* Si(100)-2×1 with the dangling bond of every dimer atom saturated by one H, etch step H2O2(g) → H2O (near the surface, with no covalent bond to it) + O (on the site's neighbour Si and a further Si), with the surface's Si-Si parted (the first reaction of H2O2 near the Si-Si back bond of (*Si)2(*SiH)SiH; biaxially strained by -2%), 1.14 nm² cell: rev-vdW-DF2//r²SCAN+rVV10 (remark: not checked against measurements) reactant adsorption energy (negative if bound) -0.25 eV